Simulation summary

[LDA] SnRuCa [P4/nmm], (100) surface plane, 9.0 Å film: density of states within about 0.2 eV of the Fermi level = 0.673 states/eV per atom
[r²SCAN] Ti5WRu6, (001) film, about 13 Å thick ({110} on the underlying cubic axes), with Ir for the outermost Ru: density of states within about 0.2 eV of the Fermi level = 0.375 states/eV per atom